formula	symmetry	theory	result
jacobsite (Fe2MnO4)	-	r2SCAN+U	ΔG_OH* 0.94 eV; overpotential for the oxygen evolution reaction (OER) 1.16 V; reaction Gibbs energy ΔG of the OH-to-O step 2.39 eV; absolute deviation of ΔG_O − ΔG_OH from 1.6 eV 0.79 eV
VO	Pmmn	r2SCAN+U	ΔG_OH* -0.76 eV; overpotential for the oxygen evolution reaction (OER) 1.83 V; reaction Gibbs energy ΔG of the OH-to-O step 0.06 eV
LiMn4O8	P212121	r2SCAN+U	ΔG_OH* 0.91 eV; overpotential for the oxygen evolution reaction (OER) 0.86 V; reaction Gibbs energy ΔG of the OH-to-O step 2.09 eV; absolute deviation of ΔG_O − ΔG_OH from 1.6 eV 0.49 eV
ilmenite-type MnSnO3	R-3	r2SCAN+U	ΔG_OH* 0.95 eV; overpotential for the oxygen evolution reaction (OER) 0.58 V; reaction Gibbs energy ΔG of the OH-to-O step 1.81 eV; absolute deviation of ΔG_O − ΔG_OH from 1.6 eV 0.21 eV
Fe9O10	P-1	r2SCAN+U	ΔG_OH* 1.17 eV; overpotential for the oxygen evolution reaction (OER) 0.15 V; reaction Gibbs energy ΔG of the OH-to-O step 1.38 eV
V10SrO15	Cmce	r2SCAN+U	ΔG_OH* -1.61 eV; overpotential for the oxygen evolution reaction (OER) 1.89 V; reaction Gibbs energy ΔG of the OH-to-O step 0.29 eV; absolute deviation of ΔG_O − ΔG_OH from 1.6 eV 1.31 eV
Mg2MnSbO6	P1	r2SCAN+U	ΔG_OH* 1.17 eV; overpotential for the oxygen evolution reaction (OER) 0.96 V; reaction Gibbs energy ΔG of the OH-to-O step 2.19 eV; absolute deviation of ΔG_O − ΔG_OH from 1.6 eV 0.59 eV
AgNa3O2	Ibam	r²SCAN	ΔG_OH* 0.41 eV; overpotential for the oxygen evolution reaction (OER) 0.95 V; reaction Gibbs energy ΔG of the OH-to-O step 2.18 eV; absolute deviation of ΔG_O − ΔG_OH from 1.6 eV 0.58 eV
V5CaO7	P2_1	r2SCAN+U	ΔG_OH* -0.70 eV; overpotential for the oxygen evolution reaction (OER) 1.89 V; reaction Gibbs energy ΔG of the OH-to-O step -0.01 eV; absolute deviation of ΔG_O − ΔG_OH from 1.6 eV 1.61 eV
NiCa2TeO6	P2_1/c	r2SCAN+U	ΔG_OH* 1.18 eV; overpotential for the oxygen evolution reaction (OER) 0.93 V; reaction Gibbs energy ΔG of the OH-to-O step 2.16 eV; absolute deviation of ΔG_O − ΔG_OH from 1.6 eV 0.56 eV
WInO4	Cmmm	r2SCAN+U	ΔG_OH* -0.55 eV; overpotential for the oxygen evolution reaction (OER) 2.02 V; reaction Gibbs energy ΔG of the OH-to-O step 0.24 eV; absolute deviation of ΔG_O − ΔG_OH from 1.6 eV 1.36 eV
MnSr2SbO6	I4/m	r2SCAN+U	ΔG_OH* 0.36 eV; overpotential for the oxygen evolution reaction (OER) 1.04 V; reaction Gibbs energy ΔG of the OH-to-O step 2.27 eV; absolute deviation of ΔG_O − ΔG_OH from 1.6 eV 0.67 eV